HSE06 predicts that a (111)-cut slab of La₆CSb₂ (around 12 Å in thickness, indices relative to the ordered structure's axes, outermost La exchanged for Y) has a calculated band gap of 0.00 eV.